Computed values

trigonal GaScN2 in P-3m1, trigonal (same cell size and shape as ScAlN2) was studied in rSCAN, where its calculated lowest direct band-gap energy E_dir equals 1.314 eV.